Simulation summary

BaGa4O7 [Pmn21], -0.5% biaxial strain in the (001) plane
functional: SevenNet-l3i5 (machine-learned potential)
energy relative to the unstrained structure: 0.206 meV/atom
mean in-plane stress σ∥ (positive = tensile): -0.432 GPa